Simulation summary

With ωB97X-D3(BJ), we obtain for gaseous La(NMe2)3⁻ (doublet, anion of: tris(dimethylamido)lanthanum) a Hirshfeld charge on the La atom of 0.22 e, a Hirshfeld charge on each dimethylamido ligand of -0.40 e, a Hirshfeld spin population on the La atom of 0.88 and a Hirshfeld spin population on each dimethylamido ligand of 0.04.